Task: estimate the HSE06 result for oxygen vacancy in amorphous In–Ga–O (In:Ga = 3:1) (mean over 7 sites with 3 In + 1 Ga around the O site) (remark: a learned potential made the glass; not checked against measurements).
Answer: lowest single-hop barrier (charge +2, the vacancy moves) 0.43 eV

Q: What does PBE0-D3(BJ)//ωB97X-D3(BJ) give for the gas-phase ion-pair formation e⁻ + Cu(nacnac)(CNMe) → Cu(nacnac)⁺ + CNMe⁻ (as loosely held pieces) + e⁻ (CNMe: methyl isocyanide, nacnac: N,N'-dimethyl-2,4-pentanediiminato) (remark: not checked against measurements)?
A: The thermochemical threshold energy at 0 K is 8.48 eV.

Task: estimate the r2SCAN molecular dynamics result for one impact of a neutral 25 eV Ar atom on bare amorphous InGaZnO4 (incident along the normal, aimed at a point 0.1 Å from the middle of the widest gap between the top atoms, on a line that passes 1.13 Å from O 1.8 Å below the top and 1.83 Å from Zn 2.4 Å below the top, slab at 0 K) (remark: one trajectory, not a mean; a learned potential made the glass).
Answer: greatest depth of the Ar (below the host's highest atom, negative above it) 3.08 Å, closest approach of the projectile to any Ga atom 2.80 Å, closest approach of the projectile to any In atom 1.89 Å, closest approach of the projectile to any O atom 1.77 Å and closest approach of the projectile to any Zn atom 1.82 Å

Task: estimate the ωB97M-V/SMD//B3LYP-D4 result for the aqueous cleavage of the Ga-O bond of Ga(OH)2(H2O)-OSi(OH)3 (a cluster model of a silicate of Ga) by F⁻ (3 further explicit waters, etchant at 1 mol/L, an alternative to the lowest path found, a path on which the metal first binds the new group) (remark: this method missed its lab check; the metal has fewer neighbors than in many solids, so may react far more easily than its film; the metal may hold too few waters; ωB97M-V's barriers on metals are below measured ones; forms with a further bridge, which can be much lower, were left out).
Answer: Gibbs energy barrier at 25 °C (largest rise from the reactants or any minimum reached first) 55.2 kJ/mol

Task: estimate the r²SCAN result for an O vacancy near the interface of Al2O3 on In-terminated InP(001) (0.7 Å into the amorphous Al2O3 from interface 2, the lower cation-terminated (001) face of InP against Al2O3, at a site bonded to 2 Al + 1 In) (remark: one site in one model; one charge is only metastable; the same calculation in HSE06 missed its lab check).
Answer: transition level above valence band of InP (+1/0) -0.19 eV

Q: What does optB88-vdW//rev-vdW-DF2 give for the decomposition of CH2CHCC* into CHCHCC* and H* over Si/Ti-terminated TiSi2(131) in the C54 phase (lattice constants ordered a < b < c) (remark: the same calculation in rev-vdW-DF2 missed its lab check)?
A: The activation barrier from the adsorbed reactant is 0.70 eV.

Q: What does PBEsol on HSE06 geometries give for carbon on the oxygen site complexed with magnesium on the aluminum site in corundum (aluminum(III) oxide) (charge 0, spin 1/2, about C1 symmetry, nucleus: Al with 6 O at 1.83 to 1.98 Å, 2.88 Å from the atom with the most spin) (remark: the sign means little, as η is near 1)?
A: The quadrupole coupling eQVzz/h of ²⁷Al is 3.59 MHz.

Q: What does rev-vdW-DF2//r2SCAN+rVV10 give for the reaction N(surface) + 3 HF(g) → 3 F(surface) + NH3(g) on F-substituted β-Si3N4(0001) (6.0 F/nm² and 6.0 NH/nm² before substitution, 2.0 N/nm² removed, 3 F added per N removed) (1.50 nm² cell) (remark: not checked against measurements; a rebuilt layer, which a real surface needn't reach)?
A: The mean reaction energy (from 1.3 per nm² up to this coverage) is -2.30 eV.

Task: estimate the r2SCAN+rVV10 result for the etch step (*NH)2(*O)SiF + H2O(g) → (*NH)2SiF(OH) + *OH (H2O breaking the Si-O back bond) on amorphous Si2N2O with 1.7 NH2, 3.4 OH and 3.4 NH per nm² (at the Si that starts bonded to F at 1.59, O at 1.64, N at 1.69 and N at 1.71 Å, whose 1.64 Å bond breaks, 1.18 nm² cell) (remark: one patch of a glass that a learned potential made; one site of one small amorphous model; the surface is metastable, as it has a lower form).
Answer: Si-O distance at the transition state (a bond that the reaction forms) 1.85 Å, O-H distance at the transition state (a bond that the reaction forms) 1.17 Å, O-H distance at the transition state (a bond that the reaction breaks) 1.26 Å, Si-O distance at the transition state (a bond that the reaction breaks) 1.98 Å and lower bound on the transition state's imaginary frequency 867 cm-1

Q: What does r²SCAN give for Rh (Fm-3m) (under a constant hydrostatic pressure of 4 GPa, in tension along [111], other stresses relaxed, stress and strain counted from the hydrostatic state) (remark: run without spin, though a magnetic state lies lower at the highest stress)?
A: The transverse strain (perpendicular to the load and to [1-10], at 1% tensile strain) is -0.2 %, the transverse strain (perpendicular to the load and to [1-10], at 2.5% tensile strain) is -0.5 %, the transverse strain (perpendicular to the load and to [1-10], at 5% tensile strain) is -0.9 % and the transverse strain (perpendicular to the load and to [1-10], at 7.5% tensile strain) is -1.3 %.

Q: What does r2SCAN+rVV10 give for AlMe2(OiPr) adsorbed on α-cristobalite SiO2(101) with 4.9 F per nm² (coverage 0.61 per nm², intact) (remark: not checked against measurements; counts from the monomer, though the vapour can be largely dimers)?
A: The adsorption energy (negative if bound) is -1.38 eV.

Q: What does PBEsol ΔSCF on r2SCAN+rVV10 geometries give for a Cl atom (bonded to Zr, and to Ti of the surface; one of 3 alike) of intact adsorbed ZrCl4 on anatase TiO2(001) hydroxylated to 4.7 terminal OH groups/nm² (coverage 0.78 per nm²) (remark: its lab check passed, but had no case like this; the real surface's full reconstruction is left out)?
A: The core-level Cl 2p3/2 binding energy (from the vacuum level of the adsorbate-free surface, calibrated to one measured line) is 204.03 eV.

Task: estimate the r2SCAN+rVV10 result for the added Hf atom (originally bonded to 6 F) carrying 4 OCH3 (the surface has 4 F fewer) on HfF4(100) with an extra HfF4 formula unit (1.52 nm² cell).
Answer: Bader charge of the Hf atom 2.77 e, total Bader charge of the ligands -2.47 e, outward displacement of the Hf atom -0.41 Å, length of the Hf atom's shortest bond to the surface 2.10 Å and number of the Hf atom's remaining bonds to the surface 2

Task: estimate the HSE06 result for beryllium on the aluminum site complexed with magnesium on the aluminum site in wurtzite aluminium nitride (charge -1, spin 1/2, about Cs symmetry, nucleus: N with 1 Be at 1.83 Å, 2 Al at 1.90 Å and 1 Mg at 2.20 Å, with the most spin).
Answer: isotropic ¹⁴N hyperfine coupling a 19.5 MHz, axial ¹⁴N hyperfine coupling b (A∥ = a + 2b) 31.8 MHz, quadrupole coupling eQVzz/h of ¹⁴N 5.37 MHz, field-gradient asymmetry η 0.01, net spin on the atom (in its Voronoi cell) 0.678 electrons and net s spin on the atom (in its PAW sphere) 0.016 electrons

Task: estimate the harmonic transition-state theory on optB88-vdW//rev-vdW-DF2 result for cyclo[CH(SiH3)CHCHCHCH]* → cyclo[CH(SiH2)CHCHCHCH]* + H* on Si/Ti-terminated Ti5Si3(0001) (remark: the same calculation in rev-vdW-DF2 missed its lab check on barriers; the program warned about an electronic state; it probably has a faster way to split).
Answer: log10 of the forward rate constant in s⁻¹ (200 °C) 9.2, log10 of the forward rate constant in s⁻¹ (300 °C) 9.8, log10 of the forward rate constant in s⁻¹ (400 °C) 10.3, log10 of the backward rate constant in s⁻¹ (300 °C, per site at unit coverages) -1.0 and log10 of the reaction probability per collision from the gas (300 °C) 0.0

Q: What does HSE06 ΔSCF on r2SCAN+rVV10 geometries give for a C atom (bonded to N and 2 C; C-N 1.37 Å, C-C 1.40 to 1.41 Å) of intact adsorbed benzotriazole on monoclinic ZrO2(-111) hydroxylated to 4.5 bridged OH groups/nm² (coverage 0.75 per nm²) (remark: not checked against measurements; at best metastable, as a reacted form is lower; a bond of the surface opens)?
A: The core-level C 1s binding-energy shift (relative to C bonded to N and 2 C in gaseous benzotriazole, 1.38, 1.40 and 1.41 Å from its heavy neighbours) is -0.60 eV.

Q: What does HSE06 ΔSCF on r2SCAN+rVV10 geometries give for a surface O atom (bonded to 3 Hf, and to Ta of the adsorbate; 1.3 Å below the adsorbate-free surface's top heavy atom) beside the adsorbed product of the step O-Ta(NtBu)(NEt2)2* + H2O → O-Ta(NtBu)(NEt2)(OH)* + HNEt2 (earlier: Ta(NtBu)(NEt2)3 binds at O-H and loses NEt2 as HNEt2) on hydroxylated m-HfO2(-111) slab with 2.3 singly coordinated and 2.3 bridge-bonded OH groups per nm² of surface (coverage 0.76 per nm²) (remark: its lab check passed, but had no case like this; the product may have lower forms)?
A: The core-level O 1s binding energy (from the vacuum level of the adsorbate-free surface, calibrated to one measured line) is 535.52 eV and the core-level O 1s binding-energy shift (relative to the substrate's own line) is 0.33 eV.

Q: What does PBEsol on HSE06 geometries give for W on Zn's site with added H (charge +5; 1.9 Å into the amorphous InGaZn4O7 from the interface; nearest its centre are O at 0.9 Å, H at 1.3 Å and W at 1.3 Å) in a stack of amorphous Al2O3/amorphous InGaZn4O7 heterostructure (remark: atoms' shifts narrowly missed their lab check; one small model of the interface; includes a wider rearrangement of the stack; an unsure alignment)?
A: The initial-state Zn 2p binding-energy shift caused by the defect (one atom 3.4 Å from the defect's centre) is 0.71 eV, the initial-state O 1s binding-energy shift caused by the defect (one atom 3.5 Å from the defect's centre) is 0.38 eV, the initial-state Ga 2p binding-energy shift caused by the defect (one atom 3.6 Å from the defect's centre) is 0.69 eV, the initial-state O 1s binding-energy shift caused by the defect (one atom 3.7 Å from the defect's centre) is 0.60 eV and the initial-state Zn 2p binding-energy shift caused by the defect (one atom 4.4 Å from the defect's centre) is 0.57 eV.

Task: estimate the rev-vdW-DF2 result for adsorbed OH on Mo(110) with preadsorbed N(CH3)2 at 4.5 per nm² (1.12 nm² cell).
Answer: net Bader charge on the adsorbate -0.64 e, work function change on adsorption -0.17 eV and highest harmonic wavenumber of the adsorbate 3564 cm-1

Q: What does LAK on r2SCAN geometries give for a Zn atom (bonded to 4 O; 3.26 Å from the defect) at interstitial H (charge +1; as a hydroxyl; nearest metals Zn at 2.5 Å, Zn at 2.5 Å, Ga at 2.7 Å, Zn at 2.9 Å and Zn at 3.3 Å) in amorphous Ga-Zn-O with Ga:Zn = 1:5 (remark: such values missed their lab check; a learned potential made the glass)?
A: The quadrupole coupling C_Q of ⁶⁷Zn is 13.9 MHz.

Task: estimate the rev-vdW-DF2 result for the band of the Hf-Cl stretch of Cl bonded to Hf (one mode per cell) at the reacting site after the step HfCl4 → HfCl3* + Cl* on bare tungsten (110) substrate (1.1 nm² cell) (remark: such values missed their lab check in r2SCAN+rVV10; the product may have lower forms).
Answer: harmonic wavenumber 356 cm-1

Q: What does r²SCAN give for an O atom (bonded to 1 Ga and 2 Zn at 1.87 to 1.96 Å) in amorphous Ga-Zn oxide (Ga:Zn = 2:1) (defect-free, quenched sample 8) (remark: such values missed their lab check; a learned potential made the glass; the sign means little, as η is near 1)?
A: The quadrupole coupling C_Q of ¹⁷O is -3.81 MHz and the field-gradient asymmetry η is 0.91.

Task: estimate the r2SCAN+rVV10 result for the etch step I2(g) → I (held as an anion, near the surface but with no covalent bond to it) + I (on a further Si), with the surface's Si-Si parted, and Si-H formed (the first reaction of I2 near the Si-Si back bond of (*Si)SiI3; once the site has reacted with 2 HI) on Si(100)-(2×1):H with one H per dimer atom (1.18 nm² cell) (remark: its k-points omit Γ, so the gap may be too wide).
Answer: highest occupied level of the slab (before the step, relative to vacuum) -5.51 eV and lowest unoccupied level of the slab (before the step, relative to vacuum) -3.72 eV

Task: estimate the r²SCAN result for a Zn atom (bonded to 4 O; 3.61 Å from the defect) at interstitial H (charge -1; as a hydroxyl; nearest metals Zn at 2.4 Å, Ga at 2.6 Å, Zn at 2.6 Å, Ga at 2.7 Å and Zn at 2.8 Å) in amorphous In-Ga-Zn oxide (In:Ga:Zn = 1:1:4) (remark: not checked against measurements; a learned potential made the glass; the structure isn't a minimum in HSE06; it may ionize in a larger cell; metals trap two of the electrons, and in HSE06 such forms are almost never as stable as charge +1; includes a lasting rearrangement of the glass; without the cell's charged background, about 0.2 eV higher per unit of positive charge; with the core hole its sign may differ).
Answer: initial-state Zn 1s binding-energy shift (relative to its element's mean in the defect-free film) 0.35 eV and initial-state Zn 1s binding-energy shift (relative to the same atom without the defect) 0.01 eV